Simulation summary

| formula | symmetry | system | functional | remark | ⁶⁹Ga isotropic hyperfine coupling [MHz] | ⁶⁹Ga anisotropic hyperfine parameter b (A∥ = a + 2b) [MHz] |
|---|---|---|---|---|---|---|
| β-gallium sesquioxide | - | Be_Ga, charge +1, spin 1, on the Ga site with 4 O at a mean 1.84 Å, about C1 symmetry, nucleus: Ga with 6 O at 1.92 to 2.15 Å, 2.15 Å from the atom with the most spin, mean of 2 alike | r²SCAN on HSE06 geometries | a lower, rearranged state exists; the isotropic part lacks core polarization; in a test radical the isotropic part was over 25% off the all-electron value | -20.6 | -0.36 |
| wurtzite gallium mononitride | P6_3mc, #186 | Au_Ga, charge +1, spin 3/2, about C3v symmetry, nucleus: Ga with 4 N at 1.93 to 1.95 Å, 3.24 Å from the atom with the most spin, mean of 6 alike | r²SCAN on HSE06 geometries | the isotropic part lacks core polarization; in a test radical the isotropic part was over 25% off the all-electron value | -20.0 | -0.72 |